Calculated properties

formula & space group & system & functional & combined contribution of all carbon atoms to the net spin magnetisation [electrons] & combined contribution of all nitrogen atoms to the net spin magnetisation [electrons] & combined contribution of all silicon atoms to the net spin magnetisation [electrons] \\
\hline
3C-silicon carbide & F$\bar{4}$3m & nitrogen interstitial (N$_{\mathrm{i}}$), polytype: 3C, charge: 0, electron spin: 1/2, symmetry: ~C2v & HSE06 & 0.83 & 0.07 & 0.10 \\